Computed values

formula; space group; case; functional; remark; result
Al4PAsSb2; P-4m2; -; DFT-PBEsol; -; volume 25.2 Å³ per atom
Mg3Te2S; Cc; under biaxial strain of -0.75% in the (001) plane; PET-MAD-S 1.6 (machine-learned potential); -; volume 29.2 Å³ per atom
RuRhTa2; P4/mmm; at the lattice parameters of Ta2RhCo; DFT (r2SCAN); -; "density of states within about 0.2 eV of the Fermi level 0.877 states/eV per atom; mean Fermi velocity 4.536 10⁵ m/s; Drude plasma energy (mean over directions) 7.037 eV; Drude plasma energy (in the basal plane) 7.550 eV; Drude plasma energy (along c) 5.878 eV; resistivity times mean free path, ρλ (mean over directions) 6.096 10⁻¹⁶ Ω m²"
ReB2-type RuB2; -; +2% [0001] uniaxial strain, lateral dimensions fixed; DFT (r2SCAN); doubtful; density of states within about 0.2 eV of the Fermi level 0.352 states/eV per atom
Au2MgSr; P4/mmm; -; PET-OMat-S (machine-learned potential); -; bulk modulus 53 GPa
Zn2Cu2CaB; P4/mmm; -; DFT-PBEsol; -; "density of states within about 0.2 eV of the Fermi level 0.261 states/eV per atom; shear modulus (Hill average) 51.81 GPa; Young's modulus (Hill average) 132.2 GPa; elastic constant C11 228.7 GPa; elastic constant C12 34.44 GPa; elastic constant C13 49.37 GPa"
Mg2BN2Cl; C2/c; -; DFT-PBEsol; -; calculated band gap 3.38 eV
MgSc2SeSTe2; P1; -; DFT (r2SCAN); -; "density 3.497 g/cm³; mean distance to the nearest neighbour 2.567 Å; lattice constant a 6.106 Å; lattice constant b 6.240 Å; lattice constant c 7.359 Å; mean distance from the Sc site to its 4 nearest neighbours 2.650 Å"
Ta2AlCo5; C222; -; DFT (r2SCAN); -; "density of states within about 0.2 eV of the Fermi level 0.564 states/eV per atom; spin polarisation near the Fermi level -41.22 %; largest spin moment on one atom 1.537 μB"
AlB2N3; I-4m2; P = 6 GPa; hybrid DFT (HSE06); -; calculated smallest direct gap 5.078 eV
Zn6S3Se2Te; P3m1; -; hybrid DFT (HSE06); -; formation energy -0.82 eV per atom
Mn2ScSi2; I4/mmm; at the lattice parameters of DyMn2Si2; TM; -; "density of states within about 0.2 eV of the Fermi level 0.585 states/eV per atom; spin polarisation near the Fermi level -26.21 %; largest spin moment on one atom 2.059 μB"